the interface of In0.625Ga0.375As with In0.4375Al0.5625As, coherently strained to (001)-oriented In0.375Al0.625As was studied in HSE06 with spin–orbit coupling, where its band offset CBM(In0.4375Al0.5625As) − CBM(In0.625Ga0.375As) equals 0.682 eV, its band offset VBM(In0.625Ga0.375As) − VBM(In0.4375Al0.5625As) equals 0.364 eV, its calculated energy gap of In0.625Ga0.375As equals 0.557 eV and its calculated energy gap of In0.4375Al0.5625As equals 1.60 eV.
the interface of InSb with InAs0.125Sb0.875, coherently strained to (001)-oriented InAs0.125Sb0.875 was studied in HSE06 with spin–orbit coupling (remark: a layer has next to no gap), where its band offset CBM(InAs0.125Sb0.875) − CBM(InSb) equals -0.189 eV, its band offset VBM(InSb) − VBM(InAs0.125Sb0.875) equals 0.0684 eV, its calculated energy gap of InSb equals 0.104 eV and its calculated energy gap of InAs0.125Sb0.875 equals -0.0165 eV.
the interface of β-Al0.75Ga1.25O3 with β-Al1.5In0.25Ga0.25O3, coherently strained to (−201)-oriented β-Al0.75Ga1.25O3 was studied in a dielectric-dependent hybrid with spin–orbit coupling, where its band offset CBM(β-Al1.5In0.25Ga0.25O3) − CBM(β-Al0.75Ga1.25O3) equals 0.410 eV, its calculated energy gap of β-Al0.75Ga1.25O3 equals 5.95 eV and its calculated energy gap of β-Al1.5In0.25Ga0.25O3 equals 6.37 eV.
Al0.125Ga0.875As/In0.375Al0.625P0.75Sb0.25 on GaAs(001) was studied in HSE06 with spin–orbit coupling, where its band offset CBM(In0.375Al0.625P0.75Sb0.25) − CBM(Al0.125Ga0.875As) equals 0.0357 eV, its band offset VBM(Al0.125Ga0.875As) − VBM(In0.375Al0.625P0.75Sb0.25) equals -0.0850 eV, its calculated energy gap of Al0.125Ga0.875As equals 1.44 eV and its calculated energy gap of In0.375Al0.625P0.75Sb0.25 equals 1.39 eV.
the interface of InAs0.4375P0.5625 with In0.75Ga0.25As, coherently strained to (110)-oriented InAs0.4375P0.5625 was studied in HSE06 with spin–orbit coupling, where its band offset CBM(In0.75Ga0.25As) − CBM(InAs0.4375P0.5625) equals -0.225 eV, its band offset VBM(InAs0.4375P0.5625) − VBM(In0.75Ga0.25As) equals -0.227 eV, its calculated energy gap of InAs0.4375P0.5625 equals 0.875 eV and its calculated energy gap of In0.75Ga0.25As equals 0.423 eV.
Within HSE06 with spin–orbit coupling, the interface of In0.875Ga0.125As0.875Sb0.125 with GaSb, coherently strained to (001)-oriented GaSb is found to have a band offset CBM(GaSb) − CBM(In0.875Ga0.125As0.875Sb0.125) of 0.868 eV, a band offset VBM(In0.875Ga0.125As0.875Sb0.125) − VBM(GaSb) of -0.421 eV, a calculated energy gap of In0.875Ga0.125As0.875Sb0.125 of 0.143 eV and a calculated energy gap of GaSb of 0.589 eV.
In0.1875Ga0.8125As0.25P0.5625Sb0.1875/In0.875Al0.125As0.1875P0.8125 on InP(001) was studied in HSE06 with spin–orbit coupling, where its band offset CBM(In0.875Al0.125As0.1875P0.8125) − CBM(In0.1875Ga0.8125As0.25P0.5625Sb0.1875) equals -0.0756 eV, its band offset VBM(In0.1875Ga0.8125As0.25P0.5625Sb0.1875) − VBM(In0.875Al0.125As0.1875P0.8125) equals 0.499 eV, its calculated energy gap of In0.1875Ga0.8125As0.25P0.5625Sb0.1875 equals 0.984 eV and its calculated energy gap of In0.875Al0.125As0.1875P0.8125 equals 1.41 eV.
the interface of AlAs with GaP, coherently strained to (001)-oriented AlP was studied in HSE06 with spin–orbit coupling, where its band offset CBM(GaP) − CBM(AlAs) equals 0.416 eV, its band offset VBM(AlAs) − VBM(GaP) equals 0.0675 eV, its calculated energy gap of AlAs equals 1.67 eV and its calculated energy gap of GaP equals 2.15 eV.